First-principles data

| Formula | Space group | Case | Method | Lowest q = 0 optical phonon frequency ν_opt (minus sign if imaginary) [cm-1] |
|---|---|---|---|---|
| InAl3P2Sb2 | R3m | +1% biaxial strain in the (0001) plane | GGA-PBEsol | 40.51 |